{"formula": "In0.5Ga0.5As0.625Sb0.375/AlAs0.1875Sb0.8125 on AlAs0.1875Sb0.8125(001)", "xc": "HSE06 with spin–orbit coupling", "CBO (second layer relative to the first layer) [eV]": 0.991, "VBO (first layer relative to the second layer) [eV]": 0.218, "calculated band gap of the first layer [eV]": 0.283, "calculated band gap of the second layer [eV]": 1.492}